First-principles data

DFT (r2SCAN) gives CaNbRh2 in P4/mmm an absolute value of eQV_zz/h at the niobium nucleus of 12.9 MHz, a Nb NQR frequency ν_NQR (highest line) of 2.15 MHz, an electric field gradient (EFG) V_zz at rhodium nuclei of -6.03 ×10²¹ V/m² and a η_Q(Rh) of 0.00.

r²SCAN+U gives CrGeVO6 in P4_2nm, no. 102 an absolute value of eQV_zz/h at the germanium nucleus of 24.5 MHz, a Ge NQR frequency ν_NQR (highest line) of 4.03 MHz, an electric field gradient (EFG) V_zz at vanadium nuclei of 1.48 ×10²¹ V/m², a η_Q(V) of 0.86, an absolute value of eQV_zz/h at the vanadium nucleus of 1.86 MHz and a V NQR frequency ν_NQR (highest line) of 0.366 MHz.